{"formula": "rutile SnO2", "sg": "P42/mnm", "case": "Ni on Sn's site, charge +1, spin 1/2, about C2v symmetry, nucleus: Ni with 6 O at 1.85 to 1.93 Å, part of the defect, 1.93 Å from the atom with the most spin", "xc": "DD-PBE0 on HSE06 geometries", "remark": "transition-metal guests' couplings missed their lab check", "A_iso(⁶¹Ni) [MHz]": 14.4, "b(⁶¹Ni) (A∥ = a_iso + 2b) [MHz]": 1.72}